DFT results

tetragonal Sr3Mn2O5Cl2 (#139); r2SCAN+U; current spin polarisation P 100 %
rhombohedral Cs2KZrF6 (#148); DFT (r2SCAN); net magnetization 0.00 μB/atom